crystal & system & method & remark & log10 of the upper-bound first-order rate constant (s⁻¹) in the high-pressure limit at 200 °C & log10 of the upper-bound first-order rate constant (s⁻¹) in the high-pressure limit at 300 °C & log10 of the upper-bound first-order rate constant (s⁻¹) in the high-pressure limit at 400 °C \\
\hline
gas-phase reaction SiH2Cl2 → SiH2Cl + Cl & - & a collision-limit estimate on r2SCAN-D4//PBE0-D3(BJ) & not checked against measurements & -32.4 & -23.8 & -17.7 \\
gas-phase reaction Mo(vtms)(CO)5 → Mo(CO)5 + SiMe3(vinyl) & vtms: vinyltrimethylsilane & a collision-limit estimate on ωB97M(2)//PBE0-D3(BJ) & not checked against measurements & 4.6 & 7.3 & 9.1 \\
gas-phase reaction BH2(OiPr) → BH(OiPr) + H & - & a collision-limit estimate on r2SCAN-D4//PBE0-D3(BJ) & not checked against measurements & -28.8 & -20.8 & -15.2 \\
gas-phase reaction TeCl(NiPr2) → TeCl + NiPr2 & - & a collision-limit estimate on CCSD(T)//PBE0-D3(BJ) & not checked against measurements; spin-orbit coupling is treated only roughly & -3.2 & 0.7 & 3.4 \\